Computed values

When InGa₅P₃Sb₃ (P3m1, No. 156) (pressurized to 2 GPa) is calculated with DFT-r2SCAN, the change in cell volume is -3.034 %.